With r2SCAN+rVV10, we obtain for triclinic C10H12O14Y2 in P-1 an isochoric specific heat at 298 K of 0.833 J/(g K). Calculations on cubic SiAs4Se8 in F-43m with r2SCAN+rVV10 yield an isochoric specific heat at 298 K of 0.320 J/(g K). With r2SCAN+rVV10, we obtain for CuGa2Cl8 in P21/c an isochoric specific heat at 298 K of 0.518 J/(g K). With r²SCAN, we obtain for orthorhombic PdCaP2O7 in Imma an isochoric specific heat at 298 K of 0.562 J/(g K). With r²SCAN, we obtain for orthorhombic Sr3BaSi2 in Pmc21 an isochoric specific heat at 298 K of 0.317 J/(g K). Calculations on monoclinic Pb3O3H2I2 in C2/m with r²SCAN yield an isochoric specific heat at 298 K of 0.222 J/(g K). With r²SCAN, we obtain for 9R perovskite BaSiO3 an isochoric specific heat at 298 K of 0.424 J/(g K). With r2SCAN+U, we obtain for triclinic WVO4 in P-1 an isochoric specific heat at 298 K of 0.371 J/(g K). Calculations on monoclinic TiCaF5 in C2/c with r2SCAN+U yield an isochoric specific heat at 298 K of 0.806 J/(g K). With r2SCAN+U, we obtain for rhombohedral SnMnY2O6 in R3 an isochoric specific heat at 298 K of 0.446 J/(g K). Calculations on triclinic GdNaCl4 in P-1 with r2SCAN+rVV10 yield an isochoric specific heat at 298 K of 0.441 J/(g K). Calculations on orthorhombic Cu2Nd2O5 in Pbam with r²SCAN yield an isochoric specific heat at 298 K of 0.376 J/(g K). Calculations on monoclinic ZrCl4 in P2/c with r2SCAN+rVV10 yield an isochoric specific heat at 298 K of 0.494 J/(g K). With r2SCAN+rVV10, we obtain for rhombohedral ScBiTe3 in R3m an isochoric specific heat at 298 K of 0.191 J/(g K). With r²SCAN, we obtain for AgScZrS4 in Imma an isochoric specific heat at 298 K of 0.427 J/(g K). Calculations on Gd(OH)3 in P63/m with r²SCAN yield an isochoric specific heat at 298 K of 0.533 J/(g K). Calculations on Sr2ZnAsP in Cmc21 with r2SCAN+rVV10 yield an isochoric specific heat at 298 K of 0.342 J/(g K). With r²SCAN, we obtain for orthorhombic SnMnAg2S4 in Pmn21 an isochoric specific heat at 298 K of 0.357 J/(g K). With r2SCAN+rVV10, we obtain for cubic SnPb7Te8 in Fm-3m an isochoric specific heat at 298 K of 0.152 J/(g K). Calculations on LiSbO3 in Pnna with r²SCAN yield an isochoric specific heat at 298 K of 0.513 J/(g K). Calculations on Ba2NH in R-3m with r²SCAN yield an isochoric specific heat at 298 K of 0.294 J/(g K). With r2SCAN+rVV10, we obtain for orthorhombic MgBa2Se3 in Pnma an isochoric specific heat at 298 K of 0.268 J/(g K). Calculations on orthorhombic ZnCaOS in Pnma with r²SCAN yield an isochoric specific heat at 298 K of 0.562 J/(g K). With r²SCAN, we obtain for tetragonal GaCo2Ta2Sb in I-42d an isochoric specific heat at 298 K of 0.206 J/(g K).